PBE0 gives the indium–barium complex (In_Hf–Ba_Hf) in baddeleyite-type HfO2 a metastable transition level ε(-3/-2) measured from the VBM of 2.46 eV.